DFT results

an extra Al atom in amorphous SiO2 of low density, charge 0, mean over cells' lowest sites by HSE06 on r2SCAN geometries (remark: not checked against measurements; the glass is a bond-switching model) => solution energy relative to an isolated Al atom -1.47 eV
aqueous conversion of [Hf(C4H3O6)(OH)3(H2O)]²⁻ (distorted octahedral, singlet, ligand bound by 1 alcohol O and 1 carboxyl O, protonated at alcohol O) to [Hf(C4H3O6)(OH)3]²⁻ (octahedral, singlet, ligand bound by 1 alcohol O and 2 carboxyl O, protonated at alcohol O), balanced by liquid water; ligand, in any protonation state: L-tartrate by ωB97M-V/SMD//B3LYP-D4 with no outer waters (remark: not checked against measurements) => Gibbs energy change under standard-state conditions at 25 °C -18.8 kJ mol⁻¹
diamond-cubic Ge in Fd$\bar{3}$m, #227, divacancy (Vac$_\text{Ge}$–Vac$_\text{Ge}$), at the measured lattice, charge -2, spin 1, about C2h symmetry, nucleus: Ge with 3 Ge at 2.48 to 2.52 Å, with the most spin, mean of 4 alike by r2SCAN on HSE06 geometries (remark: the ground state is unsure; probably depends on the cell's size) => atomic spin population (Voronoi partitioning) 0.141 electrons
am-HfO$_{2}$ with 6.7 F per nm² of surface, reaction Hf* + 4 F* + 4 Hacac(g) → Hf vacancy + Hf(acac)4(g) + 4 HF(g) at a top Hf atom (originally bonded to 5 F and 1 O), 1.19 nm^2 surface supercell by rev-vdW-DF2//r2SCAN+rVV10 (remark: r2SCAN+rVV10 missed its lab check on which materials etch; one patch of a glass that a learned potential made; the surface is metastable, as it has a lower form) => energy of the overall reaction per atom removed 3.76 eV
GaInZnO$_{4}$ in R3m, #160, Si replacing Ga (Si$_\text{Ga}$), ordered approximant, 1e20 defects/cc, each with charge +1, excl. free-carrier scattering, directional avg. by r2SCAN + T-matrix and Boltzmann transport (remark: this method missed its lab check on dopants that give free carriers; the defect's scattering is probably a little low; the real, disordered material conducts heat much less well; probably a little high, from the phonon mesh) => relative reduction in κ$_{ph}$ (300 K) 5.3 %, 1/κ$_{defective}$ − 1/κ$_{pristine}$ at 300 K 2.3 m K/kW
Pd$_{2}$LaSb$_{2}$ in P4/nmm, #129, r2SCAN-relaxed structure by HSE06 + Boltzmann transport with a constant mean free path (remark: the same calculation in r2SCAN missed its lab check) => apparent charge-carrier density from the modulus of the mean Hall constant at 295 K 1.99 ×10²² cm⁻³, carrier Hall mobility normalised to a mean free path of 1 nm at 295 K 1.49 cm2/V·s
the transition state of the gas-phase reaction RuCp2 + Si(NH2)4 → Ru(NHSi(NH2)3)Cp + CpH, singlet path; second reactant: a molecular model of an amino group; surface modeled: silicon nitride by ωB97X-D3(BJ) (remark: another of the model's groups binds in the highest saddle, which may lie too low) => abs(ν$_{imag}$) 1314 1/cm, length of the additional Ru-N bond between the two reactants 2.18 Å, Mayer bond order of the additional Ru–N bond between the two reactants 0.42, Hirshfeld fragment charge (first reactant) -0.02 e
SiH$_{2}$I$_{2}$(ads) → SiH$_{2}$I(ads) + I(ads) on Si-terminated RhSi(011) (MnP type, axes b < a < c) by harmonic transition-state theory on optB88-vdW//rev-vdW-DF2 (remark: the same calculation in rev-vdW-DF2 missed its lab check on barriers; it probably has a faster way to split) => log₁₀ of the forward rate constant k$_{f}$ (s⁻¹) at 200 °C 7.6, log₁₀ of the forward rate constant k$_{f}$ (s⁻¹) at 300 °C 8.6, log₁₀ of the forward rate constant k$_{f}$ (s⁻¹) at 400 °C 9.2, lg(k$_{rev}$/s⁻¹) at 300 °C, site-normalised, unit coverages -4.1, log10 of the reactive sticking probability at 300 °C -1.3
MoF$_{6}$ + HI → MoF$_{5}$I + HF (gas-phase protonolysis) by ωB97X-D3(BJ) => activation entropy at 298 K and 1 bar relative to the separated reactants on the singlet surface -134.0 J/(mol K), ΔZPVE from the separated reactants to the singlet TS 1.9 kJ mol⁻¹
non-crystalline In–Ga–Zn oxide with [In]:[Ga]:[Zn] = 4:2:3, O atom (bonded to 1 In, 1 Ga and 1 Zn; 2.97 Å from the defect) at an O vacancy holding one H (charge +1; as H on metal; the missing O was bonded to 1 In, 1 Ga and 1 Zn; nearest metals Ga at 1.9 Å, Zn at 2.3 Å, In at 2.6 Å, Zn at 3.0 Å and In at 3.5 Å) by LAK on r2SCAN geometries (remark: such values missed their lab check; a learned potential made the glass) => electric quadrupole coupling constant C_Q of the O-17 nucleus -3.03 MHz
one Co atom adsorbed on the Ta-terminated side of a clean θ-TaN(0001) slab by transition-state theory on rev-vdW-DF2 (remark: the same calculation in r2SCAN+rVV10 missed its lab check on barriers; functionals disagree on its spin) => single-path hopping rate in the most favourable direction at 25 °C 7.6e+06 s⁻¹, single-path hopping rate in the most favourable direction at 100 °C 1.1e+08 s⁻¹, single-path hopping rate in the most favourable direction at 250 °C 2.1e+09 s⁻¹, single-path hopping rate in the most favourable direction at 400 °C 1.1e+10 s⁻¹
4H-SiC, interstitial Co (Co$_\text{i}$), spin magnetic moments of 2 and 1 μB in charge states +1 and 0, respectively, metastable in charge state 0 by HSE06 (remark: one charge is never the lowest (negative U)) => ε(0/+) − E$_{v}$ 2.44 eV, E$_{c}$ − ε(0/+) 0.70 eV
α-cristobalite SiO$_{2}$(101) terminated by 4.9 non-geminal single silanol groups per nm², reaction O-Si(nPr)(OMe)2* + H → O-Si(OMe)2* + C3H8 (ligand's removal by a hydrogen atom; following O-H* + Si(nPr)(OMe)3 → O-Si(nPr)(OMe)2* + MeOH; the grafted Si is bonded to one O of the surface), periodic surface cell, 1.63 nm² by ωB97M-V//r2SCAN+rVV10 with a CCSD(T) cluster correction (remark: not checked against measurements) => adsorption energy before reaction (negative if bound) -0.01 eV, ΔE$_{rxn}$ from the separated reactants to the separated products -0.23 eV, energy of the adsorbed products relative to the separated reactants, before desorption -0.56 eV, desorption energy E$_{des}$ (gaseous product) 0.33 eV
CrB-type VB in Cmcm, #63 by r2SCAN + SOC (remark: not checked against measurements) => areal ballistic conductance for transport normal to the (001) plane 0.602 ×10¹⁵ S/m², areal ballistic conductance for transport normal to the (100) plane 0.469 ×10¹⁵ S/m², areal ballistic conductance for transport normal to the (010) plane 0.597 ×10¹⁵ S/m², areal ballistic conductance for transport normal to the (110) plane 0.488 ×10¹⁵ S/m², areal ballistic conductance for transport normal to the (101) plane 0.533 ×10¹⁵ S/m², areal ballistic conductance for transport normal to the (011) plane 0.602 ×10¹⁵ S/m²
a-InGaO (In:Ga = 3:1), In atom (bonded to 6 O at 2.09 to 2.28 Å), pristine, quenched model 1 by r2SCAN (remark: such values missed their lab check, which had only other elements; a learned potential made the glass; the sign means little, as η is near 1) => C_Q(¹¹⁵In) -133 MHz, asymmetry parameter of the nuclear quadrupole interaction 0.94
[NiCl(OH)(H$_{2}$O)$_{4}$] dissolved in water, octahedral structure, 2S + 1 = 3 by B3LYP-D4/C-PCM with no outer waters => O–H bond length for the most positively charged H 0.971 Å, zero-point energy (ZPE) 290.0 kJ mol⁻¹, Ni coordination number 6